Calculated properties

With r²SCAN+rVV10, we obtain for a ferroelectric Pca2_1 Hf0.5Zr0.5O2(001) film sandwiched between Mo(110) electrodes under short-circuit conditions (8 cation planes, ordered alloy film, bcc Mo strained in-plane to the film, monodomain with abrupt interfaces, P from cubic fluorite, up-polarized (bottom to top), one interstitial H between planes 6 and 7 of cations from the bottom, density one per 79 Å², neutral cell, planes numbered from the interface P points away from) (remark: not checked against measurements) a shift of the local bands in cation layer 1 caused by the defect, measured from the Fermi energy of -0.03 eV, a shift of the local bands in cation layer 2 caused by the defect, measured from the Fermi energy of -0.08 eV, a shift of the local bands in cation layer 3 caused by the defect, measured from the Fermi energy of -0.12 eV, a shift of the local bands in cation layer 4 caused by the defect, measured from the Fermi energy of -0.17 eV, a shift of the local bands in cation layer 5 caused by the defect, measured from the Fermi energy of -0.22 eV and a shift of the local bands in cation layer 6 caused by the defect, measured from the Fermi energy of -0.26 eV.

With PBE0-D3(BJ)/SMD//B3LYP-D4, we obtain for aqueous-phase scission of the tin–oxygen bond in SnF3-OSn(OH)3 (a molecular model for SnO2) by the F⁻ ion (3 extra explicit H2O, [etchant] = 1 M, incoming ligand coordinates to the metal first) (remark: this method missed its lab check; includes the metal's uptake of water; the metal may hold too few waters; forms with a further bridge, which can be much lower, were left out) a Gibbs free energy of the reactant complex relative to the separated reactants at 25 °C of -146.3 kJ mol⁻¹, a Gibbs free energy of the first transition state (Sn-F bond formation and H transfer) relative to the separated reactants at 25 °C of -103.9 kJ mol⁻¹, a Gibbs free energy change from the separated reactants to the bond-intact intermediate bearing a new non-water ligand on the metal center at 25 °C of -181.3 kJ mol⁻¹ and a ΔG_PC relative to isolated reactants (T = 25 °C) of -151.1 kJ mol⁻¹.